DFT results

Compound	Space group	System	Functional	Remark	Result
Al2ZnTi3	P4/mmm, tetragonal	-	DFT (r2SCAN)	-	theoretical energy band gap 0.00 eV
GaPd14Cr	P4/mmm, tetragonal	neutral antisite chromium on the palladium sublattice (site 2 of 5), 32-atom cell	v2-sregTM	doubtful	net spin magnetisation per cell 9.376 μ_B
Hf2NiCu3Al2	P3m1	Zr substituting for Hf (14-fold site), 1 in 8	DFT (PBEsol)	-	density of electronic states g(E) within roughly 0.4 eV on either side of the Fermi level 0.439 states/eV per atom
CoMn3	Fm-3m, cubic	iron substitutional on manganese (next to 8 Mn), 1 in 24	DFT (r2SCAN)	doubtful: it includes the strain energy of another functional's geometry	substitutional energy 9.22 eV
Ti3MoC3N	R3m	(11-20) surface, 7.6 Å film	HSE12s	-	density of electronic states g(E) within roughly 0.2 eV on either side of the Fermi level 0.269 states/eV per atom
Ca2Ru4B2SnSi3	I4mm, tetragonal	-	BEEF-vdW	doubtful: it includes the strain energy of another functional's geometry	formation energy from the elements -0.43 eV atom⁻¹
1T-silicon ditelluride	P-3m1, trigonal	nickel substitutional on silicon, 1 in 9	r2SCAN+rVV10	-	a 3.762 Å; mean distance between the dopant and its 6 nearest neighbours 2.605 Å; relative change in volume per atom -1.599 %
rock-salt GaTe	Fm-3m	(110) surface, 10.2 Å film	DFT (PBEsol)	-	workfunction 4.60 eV
(101) Sn2Rh surface	I4/mcm, tetragonal	4.2 Å film	hybrid DFT (HSE06)	-	density of electronic states g(E) within roughly 0.2 eV on either side of the Fermi level 0.499 states/eV per atom
(11-20) NiTaSi surface	R-3m, rhombohedral	7.7 Å film	r2SCAN+rVV10	-	density of electronic states g(E) within roughly 0.2 eV on either side of the Fermi level 0.709 states/eV per atom
La2PdCu3Ge4	P-4m2	neutral Pd-on-Cu antisite (5-fold site), 30-atom cell	HISS	-	density of electronic states g(E) within roughly 0.4 eV on either side of the Fermi level 0.339 states/eV per atom
(010) Ni3PtCo2 surface	Amm2, orthorhombic	6.4 Å film	HSEsol	-	theoretical energy band gap 0.00 eV
AcOBr (actinium oxybromide)	P4/nmm, tetragonal	neutral vacancy on the bromine sublattice, 24-atom cell, from the pure elements	MACE-MPA-0+D3(BJ) (machine-learned potential)	-	energy of formation 4.08 eV
GaTi2C MAX phase	-	bromine substitutional on carbon, 1 in 8	DFT (PBEsol)	-	density of electronic states g(E) within roughly 0.4 eV on either side of the Fermi level 0.442 states/eV per atom
Sn2Ru2LaCa	P4mm, tetragonal	-	DFT (PBEsol)	-	density of electronic states g(E) within roughly 0.4 eV on either side of the Fermi level 0.600 states/eV per atom
CsTiTe2	C2/c	neutral Ti vacancy, 32-atom cell	CAM-B3LYP	-	theoretical largest spacing between adjacent energy levels near the Fermi level 4.099 eV; theoretical energy gap between occupied and unoccupied states 4.099 eV; net spin magnetisation per cell 4 μ_B; maximum spin magnetic moment on a single atom 0.989 μ_B
Zn10Cu2Mg	P-1, triclinic	gold substitutional on copper (site 2 of 2), 1 in 4	BEEF-vdW	-	density of electronic states g(E) within roughly 0.4 eV on either side of the Fermi level 0.278 states/eV per atom
WSiC2	R3m, rhombohedral	-	DFT (r2SCAN)	-	a 3.101 Å; unit-cell edge length c 16.77 Å
SnCo2Mn	Fm-3m, cubic	tungsten substitutional on manganese, 1 in 8	DFT (r2SCAN)	-	substitutional energy 0.69 eV
HfIrSn	-	(110) film, about 9 Å thick, with Pt for the outermost Ir	DFT (PBEsol)	-	workfunction 4.39 eV
Zr2Hf3C3N2	Cm, monoclinic	phosphorus substitutional on carbon (site 3 of 3), 1 in 9	DFT (PBEsol)	-	density of electronic states g(E) within roughly 0.4 eV on either side of the Fermi level 0.239 states/eV per atom
BiCa4AsO	Cmcm, orthorhombic	-	SevenNet-l3i5+D3(BJ) (machine-learned potential)	-	transverse sound velocity v_t of the polycrystalline aggregate 2.021 km s⁻¹; Debye temperature (elastic) 233.3 K
MgAl2Se4	P-42m	neutral Se-on-Mg antisite, 28-atom cell	DFT (r2SCAN)	-	mean outward relaxation of the nearest neighbours around the defect 0.108 Å; largest atomic shift in the host crystal 0.177 Å
Al2Ga3P4Sb	Cm, monoclinic	tin substitutional on aluminum (next to 4 P), 1 in 6	DFT (PBEsol)	-	substitutional energy 1.88 eV
Zr8N7	C2/m	-	BEEF-vdW	-	density of electronic states g(E) within roughly 0.4 eV on either side of the Fermi level 0.340 states/eV per atom
ZnCuBa2O4	P4/mmm, tetragonal	neutral hydrogen interstitial, 32-atom cell	r2SCAN+D3(BJ)	-	density of electronic states g(E) within roughly 0.4 eV on either side of the Fermi level 0.126 states/eV per atom
Ga2Ca2Sr	I4/mmm, tetragonal	lanthanum substitutional on strontium, 1 in 5	hybrid DFT (HSE06)	-	substitutional energy -0.20 eV
Sn4ZnRh2	R-3m, rhombohedral	gallium substitutional on zinc, 1 in 4	HSEsol	-	density of electronic states g(E) within roughly 0.4 eV on either side of the Fermi level 0.321 states/eV per atom
NaAuO2 (sodium aurate)	Cmcm, orthorhombic	(100) face, 3.6 Å film	HISS	-	theoretical min. direct gap 4.931 eV
(100) In4TlI5 surface	Immm, orthorhombic	7.2 Å film	HSE03	-	ionization potential 4.99 eV
Al4AsSb3	I-42m, tetragonal	neutral antisite arsenic on the aluminum sublattice (site 2 of 2), 32-atom cell	r2SCAN+rVV10	-	theoretical largest spacing between adjacent energy levels near the Fermi level 0.277 eV; theoretical energy gap between occupied and unoccupied states 0.277 eV
Al2Ti3HfC2	P3m1, trigonal	neutral carbon self-interstitial, 32-atom cell, from the pure elements	DFT (PBEsol)	-	energy of formation 0.95 eV